DFT results

Calculations on ZrTiS₆ in No. 6 with r2SCAN and r2SCAN+rVV10 yield a refractive index for light polarized along z of 2.432, a refractive index for polarisation parallel to the a-axis of 2.902 and a refractive index for light polarized along the b axis of 3.219. With DFT (r2SCAN), we obtain for Ba₂ScO₃F in No. 107 a n (E ⊥ c) of 1.931 and a nc of 1.889. Calculations on Sn₂SeS in No. 26 with r2SCAN and r2SCAN+rVV10 yield a refractive index for polarisation parallel to the a-axis of 3.842, a refractive index for light polarized along the b axis of 3.590 and a nc of 3.730. With DFT (r2SCAN), we obtain for Mg₂ZrSnO₆ in No. 146 a n (E ⊥ c) of 1.967 and a nc of 1.945. With DFT (r2SCAN), we obtain for SrAgInF6 in P42nm a n (E ⊥ c) of 1.491 and a nc of 1.520. With DFT (r2SCAN), we obtain for DyAl₃Cl₁₂ in No. 151 a n (E ⊥ c) of 1.584 and a nc of 1.567. With r2SCAN and r2SCAN+rVV10, we obtain for Ca(PF₆)₂ in No. 115 a n (E ⊥ c) of 1.365 and a nc of 1.361. With DFT (r2SCAN), we obtain for CuBe₂GaTe₄ in No. 121 a n (E ⊥ c) of 2.945 and a nc of 2.940. With r2SCAN and r2SCAN+rVV10, we obtain for Tl₂CdSnTe₄ in No. 121 a n (E ⊥ c) of 3.363 and a nc of 3.529. Calculations on ZnIn₂Se₂S₂ in No. 5 with DFT (r2SCAN) yield an index of refraction (polarization at polar angle 1° from z, azimuth 180° from x) of 2.483, a refractive index for light polarized along the b axis of 2.483 and a refractive index for polarisation parallel to the a-axis of 2.529. Calculations on CaBPO5 in P3121 with DFT (r2SCAN) yield a n (E ⊥ c) of 1.666 and a nc of 1.677. With DFT (r2SCAN), we obtain for In₇S₁₀ in No. 155 a n (E ⊥ c) of 2.297 and a nc of 2.392.